A complex of a Si substitutional on Al and a Ti substitutional on Al in AlN (charge +1, spin 1/2, about C1 symmetry) was studied in DD-PBE0 on HSE06 geometries, where its summed spin population Σρ(Al) equals 0.04 electrons, its summed spin population Σρ(N) equals 0.08 electrons, its summed spin population Σρ(Si) equals 0.01 electrons and its summed spin population Σρ(Ti) equals 0.87 electrons. Within HSE, a complex of a N substitutional on O and a Zn substitutional on Al in corundum (Al2O3) (charge -1, spin 1/2, about C1 symmetry) is found to have a summed spin population Σρ(Al) of 0.01 electrons, a summed spin population Σρ(N) of 0.80 electrons, a summed spin population Σρ(O) of 0.15 electrons and a summed spin population Σρ(Zn) of 0.04 electrons.